hexagonal BN, two-dimensional (2D) nanosheet, 3 layers / rev-vdW-DF2 / theoretical band gap Eg: 4.3 eV; vs experiment: BN (hexagonal, P63/mmc): band gap 5.9 eV (monolayer, 298 K, approximate value)
trigonal Ta5VCN5 (#156), neutral tantalum vacancy (site 2 of 5), 48-atom cell / TASK / N(E) within ~0.4 eV of EF: 0.236 states/eV per atom
trigonal B4P3As (#156) / DFT-r2SCAN / mean atomic volume: 12 A^3/atom
monoclinic ordered Sc2Hf0.5Ti0.5O5 (#8), scandium-site cadmium (site 1 of 4), 1 in 12 / DFT-HSE06 / unit-cell parameter a: 10.25 Å / unit-cell parameter b: 3.909 Å / cell parameter along the c axis: 10.43 Å / average distance from the impurity site to the 6 nearest atoms: 2.284 Å / change in cell volume per atom: 1.253 %
orthorhombic Fr3RbCu4 (#47) / PET-MAD-S 1.6 (machine-learned potential) / mean atomic volume: 40 A^3/atom
hexagonal Zr2V3Pt (#194) / DFT-r2SCAN / N(E) within ~0.4 eV of EF: 0.919 states/eV per atom
orthorhombic Ag14GaGe (#38), neutral nitrogen interstitial, 32-atom cell / r2SCAN+SOC / N(E) within ~0.4 eV of EF: 0.262 states/eV per atom
orthorhombic MgNb2S4(100) surface (#58), 11.5 Å film / DFT-PBEsol / theoretical band gap Eg: 0.0 eV
orthorhombic ZnGa2O4 (#74) / DFT-HSE06 / theoretical widest band gap in the vicinity of the Fermi level: 3.379 eV / theoretical highest occupied to lowest unoccupied eigenvalue gap: 3.379 eV
tetragonal Ni2AuIn (#119) / DFT-PBEsol / ΔEf: -0.1 eV/atom
Sc2GeTe4 (I-4m2), (100) surface, 5.8 Å film / DFT-r2SCAN / surface energy γ: 0.2 J m-2
orthorhombic ScNbCo2Sb2(110) surface (#31), 11.3 Å film / SOGGA (remark: doubtful: it includes the strain energy of another functional's geometry) / surface energy γ: 2.3 J m-2